Calculated properties

## AlAs, Ti-for-Al substitution, each chemical potential set to the energy per atom of the pure element
HSE06 results
remark: a hybrid suits this metal reservoir poorly; not checked against measurements
defect formation energy at mid-gap: 0.62 eV
equilibrium charge state for a mid-gap Fermi level: 0.00 e
formation energy in the +1 charge state with the Fermi level at the valence band maximum: -0.03 eV
formation energy in the 0 charge state with the Fermi level at the valence band maximum: 0.62 eV
formation energy in the -1 charge state with the Fermi level at the valence band maximum: 2.34 eV

## wurtzite CdS, P-for-Cd substitution, each chemical potential set to the energy per atom of the pure element
rev-vdW-DF2 with HSE06 band edges results
remark: not checked against measurements
defect formation energy at mid-gap: 2.44 eV
equilibrium charge state for a mid-gap Fermi level: 1 e

## Ge, La on a lattice site, each chemical potential set to the energy per atom of the pure element
r2SCAN with HSE06 band edges results
remark: an unsure finite-size correction; not converged with the cell's size; not checked against measurements
defect formation energy at mid-gap: 0.81 eV
equilibrium charge state for a mid-gap Fermi level: 1 e

## B-O5Ta2, interstitial Ru, each chemical potential set to the energy per atom of the pure element
r2SCAN with HSE06 band edges results
remark: a lower state may be missing; not checked against measurements
defect formation energy at mid-gap: 0.34 eV
equilibrium charge state for a mid-gap Fermi level: 2 e

## diamond cubic Si (space group Fd-3m), Sn on Si's site, with the pure elements as reservoirs
rev-vdW-DF2 with HSE06 band edges results
remark: not checked against measurements
defect formation energy at mid-gap: 0.70 eV
equilibrium charge state for a mid-gap Fermi level: 0.00 e

## ordered GeSe0.75S0.25 (space group P-1), interstitial C, ordered compound, μ_i set to the pure elements
r2SCAN+rVV10 with HSE06 band edges results
remark: a lower state may be missing; not checked against measurements
defect formation energy at mid-gap: 2.87 eV
equilibrium charge state for a mid-gap Fermi level: -2 e

## monoclinic ZrO2 (space group P21/c), interstitial Si, with the pure elements as reservoirs
rev-vdW-DF2 with HSE06 band edges results
remark: a lower state may be missing; an unsure finite-size correction; not checked against measurements
defect formation energy at mid-gap: 0.21 eV
equilibrium charge state for a mid-gap Fermi level: 4 e

## HfO2 (space group Pca21), Nb on Hf's site, in the growth that favours it most, with chemical potentials relative to the elements of -0.73 eV for Nb and -3.7 eV for Hf
r2SCAN with HSE06 band edges results
remark: not checked against measurements
defect formation energy at mid-gap: -0.35 eV

## rutile GeO2, In-for-Ge substitution, each chemical potential set to the energy per atom of the pure element
r2SCAN with HSE06 band edges results
remark: not checked against measurements
defect formation energy at mid-gap: 1.97 eV
equilibrium charge state for a mid-gap Fermi level: -1 e

## wurtzite AlN (space group P63mc), Bi on Al's site, with the pure elements as reservoirs
rev-vdW-DF2 with HSE06 band edges results
remark: not checked against measurements
defect formation energy at mid-gap: 7.38 eV
equilibrium charge state for a mid-gap Fermi level: 0.00 e

## α-Al2O3 (space group R-3c), N-for-O substitution, each chemical potential set to the energy per atom of the pure element
HSE06 results
remark: not checked against measurements
defect formation energy at mid-gap: 4.55 eV
equilibrium charge state for a mid-gap Fermi level: -1 e
formation energy in the 0 charge state with the Fermi level at the valence band maximum: 5.67 eV
formation energy in the -1 charge state with the Fermi level at the valence band maximum: 8.60 eV

## romarchite (OSn), interstitial Au, each chemical potential set to the energy per atom of the pure element
r2SCAN+rVV10 with HSE06 band edges results
remark: an unsure finite-size correction; a lower state may be missing; not checked against measurements
defect formation energy at mid-gap: 2.01 eV
equilibrium charge state for a mid-gap Fermi level: 1 e

## h-BN (space group P63/mmc), interstitial Li, each chemical potential set to the energy per atom of the pure element
r2SCAN+rVV10 with HSE06 band edges results
remark: a lower state may be missing; not checked against measurements
defect formation energy at mid-gap: -0.07 eV
equilibrium charge state for a mid-gap Fermi level: 1 e

## cuprite Cu2O, Li-for-Cu substitution, each chemical potential set to the energy per atom of the pure element
rev-vdW-DF2 with HSE06 band edges results
remark: not checked against measurements
defect formation energy at mid-gap: -2.16 eV
equilibrium charge state for a mid-gap Fermi level: 0.00 e

## 2H-WSe2 (space group P63/mmc), interstitial Co, with the pure elements as reservoirs
rev-vdW-DF2 with HSE06 band edges results
remark: a lower state may be missing; not checked against measurements
defect formation energy at mid-gap: 2.05 eV
equilibrium charge state for a mid-gap Fermi level: 0.00 e

## GaSb, Hf-for-Ga substitution, each chemical potential set to the energy per atom of the pure element
HSE06 results
remark: an unsure finite-size correction; a hybrid suits this metal reservoir poorly; not checked against measurements
defect formation energy at mid-gap: 1.61 eV
equilibrium charge state for a mid-gap Fermi level: 1 e
formation energy in the +1 charge state with the Fermi level at the valence band maximum: 1.17 eV
formation energy in the 0 charge state with the Fermi level at the valence band maximum: 1.98 eV
formation energy in the -1 charge state with the Fermi level at the valence band maximum: 2.81 eV